First-principles data

Formula & Symmetry & Case & experimental value & Functional & Remark & Result \\
\hline
ordered MgS0.8Te0.2 & R-3m, rhombohedral & (11-20) facet, 3.8 Å thin film & - & RPBE & - & electron affinity (EA) 2.86 eV \\
PtPdSi & I-4m2, tetragonal & (100) facet, 6.1 Å thin film & - & DFT-r2SCAN & doubtful: it includes the strain energy of another functional's geometry & surface energy per unit area 1.32 J/m² \\
strontium disilicide (SrSi2) & P4_332, cubic & As on the Si site, 1/16 substitution & - & DFT-PBEsol & - & ΔE_sub -0.09 eV \\
ordered Sn0.5Ge0.5Se0.5Te0.5 & R3m, rhombohedral & - & - & rev-vdW-DF2 & doubtful & directionally averaged hole effective mass (harmonic mean) 0.158 m_0 \\
Ni3Zn3Ge2 & Pmm2, orthorhombic & - & - & DFT-r2SCAN & - & a-axis lattice constant 4.267 Å; lattice parameter b 5.329 Å; lattice parameter c 4.465 Å \\
YAl2N3 & P2_1/m, monoclinic & - & - & HSE06@PBE & - & computed direct gap Eg,dir 2.765 eV \\
ordered InSe0.25S0.75 & Pm-3m, cubic & - & - & SCAN & doubtful: it includes the strain energy of another functional's geometry & formation energy -0.49 eV/atom \\
Nb2Se3 & P2_1/m, monoclinic & (010) facet, 3.4 Å thin film & - & DFT (LDA) & - & D(E) averaged from about 0.2 eV below to about 0.2 eV above EF 1.091 states/eV per atom \\
HfSSe & Cm, monoclinic & - & - & r²SCAN+D3(BJ) & - & formation energy -1.73 eV/atom \\
Sn3SiS8 & - & sheet & - & HSE06@PBE & - & electron affinity (EA) 5.11 eV \\
IrCo3Si4 & R3, rhombohedral & Au on the Ir site, 1/4 substitution & - & DFT-r2SCAN & - & a-axis lattice constant 6.352 Å; lattice parameter c 7.847 Å; avg. dopant–NN distance (13 neighbors) 2.633 Å; volume change per atom 1.093 % \\
ordered Ti0.5Zr0.5GeSi & F222, orthorhombic & - & - & optB88-vdW & - & D(E) averaged from about 0.4 eV below to about 0.4 eV above EF 0.380 states/eV per atom \\
CdHgZnS3 & Imm2, orthorhombic & (010) facet, 5.9 Å thin film & - & DFT (LDA) & - & VBM depth below vacuum 5.80 eV \\
ordered W0.75Mo0.25Se2 & Pmm2, orthorhombic & neutral W vacancy (site 3 of 3), calculated in a cell of 24 atoms & - & PBE+D3(BJ) & - & average outward breathing displacement of the defect's nearest neighbours -0.037 Å; largest host-atom relaxation distance 0.054 Å \\
Sr4PdPb & Pmn2_1, orthorhombic & (100) facet, 10.7 Å thin film & - & PET-OMat-S (machine-learned potential) & - & surface energy per unit area 0.33 J/m² \\
YVS6 & Pm, monoclinic & 2D slab, thickness of 2 layers & - & rev-vdW-DF2 & doubtful & WF 6.01 eV \\
ordered Mg0.5Cd0.5S0.5Se0.5 & P3m1, trigonal & (11-20) facet, 4.2 Å thin film & - & DFT-r2SCAN & - & computed band-gap energy 3.27 eV \\
TlTi5Se8 & C2/m & neutral Tl interstitial, 28-atom cell, from the pure elements & - & DFT-r2SCAN & doubtful: it includes the strain energy of another functional's geometry & formation energy E_f 1.63 eV \\
ordered AlP0.5As0.5 & P-4m2, tetragonal & (100) facet, 9.9 Å thin film & - & DFT-HSE06 & - & computed direct gap Eg,dir 1.807 eV \\
WNbO4 & P-6m2, hexagonal & neutral O vacancy (next to 3 W), calculated in a cell of 24 atoms & - & optB88-vdW & doubtful & D(E) averaged from about 0.4 eV below to about 0.4 eV above EF 0.339 states/eV per atom \\
CdAs & Pbca, orthorhombic & (001) facet, 12.2 Å thin film & - & PBE+D4 & - & electron affinity (EA) 4.01 eV \\
rutile titanium(IV) oxide & - & - & band gap 3.05 eV (rutile, 298 K) & AM05 & - & computed largest Eg near the Fermi energy 1.849 eV; computed occupied-unoccupied gap 1.849 eV \\
TaVH & Fdd2, orthorhombic & - & - & DFT (LDA) & doubtful: it includes the strain energy of another functional's geometry & formation energy -0.17 eV/atom \\
In2GaTe4 & P3m1, trigonal & 2D slab, thickness of 2 layers & - & PBE+D3(BJ) & doubtful & WF 4.02 eV \\
C40 chromium disilicide & P6_222, hexagonal & (0001) facet, 10.5 Å thin film & CrSi2 (P6222): work function 3.7 eV & optB86b-vdW & - & WF 4.42 eV \\
chalcopyrite-type NaPN2 & - & - & - & HSE06+D3(BJ)-ATM & - & computed band-gap energy 6.15 eV \\
HfTiO4 & P2/c & (001) surface, 10.1 Å film & - & HSEsol & - & electron affinity (EA) 3.39 eV \\
β-molybdenum diboride & - & C on the B site (site 1 of 2), 1/16 substitution & - & DFT-PBEsol & - & D(E) averaged from about 0.4 eV below to about 0.4 eV above EF 0.287 states/eV per atom \\
Sb4SeS5 & Cm & - & - & PBE+D3 & - & formation energy -0.32 eV/atom \\
MgZnO2 & P-4m2 & Ag substituting for Zn, 1 in 8 & - & DFT (LDA) & - & a-axis lattice constant 3.217 Å; lattice parameter c 4.500 Å; avg. dopant–NN distance (4 neighbors) 2.167 Å; volume change per atom 1.657 % \\
Ge2BiSb3Te8 & Pm & neutral Te vacancy (site 8 of 8), 28-atom cell, from the pure elements & - & DFT (LDA) & doubtful: it includes the strain energy of another functional's geometry & formation energy E_f 1.91 eV \\
AsSbSTe2 & R3m, rhombohedral & - & - & DFT-PBEsol & - & a-axis lattice constant 4.021 Å; lattice parameter c 28.32 Å \\